Simulation summary

When the (Si_{Al} + Zn_{Al}) complex in 2H-AlN (charge +1, spin 1/2, about C1 symmetry, nucleus: Al with 4 N at 1.87 to 1.90 Å, 1.9 Å from the atom with the most spin) is calculated with HSE (remark: the isotropic part lacks core polarization), the ²⁷Al principal hyperfine constant Aii (smallest in magnitude) is -21.7 MHz, the intermediate-magnitude principal value of the ²⁷Al hyperfine tensor is -24.3 MHz and the principal ²⁷Al hyperfine coupling of largest magnitude is -24.9 MHz.

When the Pt_{Al} defect in alpha-Al₂O₃ in R3̄c (charge 0, spin 1/2, about C1 symmetry, nucleus: Al with 6 O at 1.84 to 1.99 Å, 2.81 Å from the atom with the most spin) is calculated with HSE (remark: the isotropic part lacks core polarization), the ²⁷Al principal hyperfine constant Aii (smallest in magnitude) is -4.50 MHz, the intermediate-magnitude principal value of the ²⁷Al hyperfine tensor is -6.09 MHz and the principal ²⁷Al hyperfine coupling of largest magnitude is -6.45 MHz.